Si(111), with one H on each top Si atom, after adsorbing 1.7 HF per nm², 1.15 nm² cell
functional: RPBE//r²SCAN+rVV10
remark: a rebuilt layer, which a real surface needn't reach; r2SCAN+rVV10 missed its lab check on level shifts
shift of the vacuum level from the unmodified surface, relative to the potential deep in the slab: 0.25 eV